Simulation summary

compound; symmetry; theory; result
CdZnGeSe4; I-4; r2SCAN+rVV10; "basal-plane hole effective mass 0.60 m_0; hole eff. mass (c direction) 0.95 m_0"
Na3Tm2ScO6; C2/m; r2SCAN; "effective mass of holes in the a direction 2.0 m_0; effective mass of holes in the b direction 2.0 m_0; hole effective mass perpendicular to the ab plane 4.9 m_0"
MgZn2(AsO4)2; P21/c; r2SCAN; "effective mass of holes in the b direction 2.6 m_0; hole mass along an axis tilted 14° from [10−1] 5.4 m_0; hole mass along an axis tilted 18° from [101] 14 m_0"
α-Mn2O3; Pbca; r2SCAN+U; "effective mass of holes in the b direction 3.5 m_0; effective mass of holes in the a direction 4.0 m_0; hole eff. mass (c direction) 4.5 m_0"
AgHgNpCl6; P312; r2SCAN+rVV10; "basal-plane hole effective mass 15 m_0; hole eff. mass (c direction) 4.8 m_0"
In2Sn3Br8; C2/m; r2SCAN+rVV10; "m* of holes at 19° from the a-axis 0.39 m_0; hole mass 19° off the ab-plane normal 0.90 m_0; effective mass of holes in the b direction 4.7 m_0"
TlH3Cl6; R3m; r2SCAN+rVV10; "basal-plane hole effective mass 5.5 m_0; hole eff. mass (c direction) 4.4 m_0"
ilmenite CdTiO3; R-3; r2SCAN; "basal-plane hole effective mass 1.9 m_0; hole eff. mass (c direction) 2.5 m_0"
Ba3Tb2O5Cl2; I4/mmm; r2SCAN; basal-plane hole effective mass 0.87 m_0
CeNiBr6; P-31m; r2SCAN+U+rVV10; "basal-plane hole effective mass 2.0 m_0; hole eff. mass (c direction) 2.0 m_0"
GaAlS3; Cc; r2SCAN; "valence-band hole effective mass at an angle of 9° to c 0.68 m_0; m_h* (9° from a*) 4.8 m_0; effective mass of holes in the b direction 8.6 m_0"
PdN2F2; C2/m; r2SCAN+rVV10; "effective mass of holes in the a direction 1.8 m_0; effective mass of holes in the b direction 3.3 m_0"
KGdO2; R-3m; r2SCAN; "basal-plane hole effective mass 2.5 m_0; hole eff. mass (c direction) 30 m_0"
K2PdBr4Cl2; C2/m; r2SCAN+rVV10; "effective mass of holes in the b direction 0.72 m_0; hole eff. mass (c direction) 0.88 m_0; effective mass of holes normal to the (100) plane 35 m_0"
RbSmS4; P4/nbm; r2SCAN+rVV10; basal-plane hole effective mass 0.33 m_0
FeV3(PO4)6; R3; r2SCAN+U; "basal-plane hole effective mass 25 m_0; hole eff. mass (c direction) 3.5 m_0"
Li2MnCl4; Imma; r2SCAN+U; "effective mass of holes in the a direction 8.0 m_0; effective mass of holes in the b direction 18 m_0; hole eff. mass (c direction) 29 m_0"
K2Ir(IO3)6; R-3; r2SCAN; "basal-plane hole effective mass 14 m_0; hole eff. mass (c direction) 16 m_0"
Sr3AlAs3; Pnma; r2SCAN+rVV10; "effective mass of holes in the b direction 0.27 m_0; hole eff. mass (c direction) 1.5 m_0; effective mass of holes in the a direction 2.2 m_0"
Ra2CrF6; Cmce; r2SCAN+U; "effective mass of holes in the b direction 5.3 m_0; hole eff. mass (c direction) 6.0 m_0"
Cs2KTlCl4; P2/m; r2SCAN+rVV10; "m_h* (8° from a*) 1.9 m_0; effective mass of holes in the b direction 2.2 m_0; valence-band hole effective mass at an angle of 8° to c 2.6 m_0"
BaCuBSe3; C2/m; r2SCAN+rVV10; "effective mass of holes in the b direction 0.28 m_0; hole mass along an axis tilted 23° from [101] 1.5 m_0; m*_h (∥ [10−1]) 6.3 m_0"
Ca2P2S6; C2/m; r2SCAN+rVV10; "m* of holes at 12° from the a-axis 2.0 m_0; effective mass of holes in the b direction 2.5 m_0; hole mass 12° off the ab-plane normal 3.5 m_0"
graftonite-type Mn3(PO4)2; P21/c; r2SCAN+U; "hole eff. mass (c direction) 1.2 m_0; effective mass of holes normal to the (100) plane 13 m_0"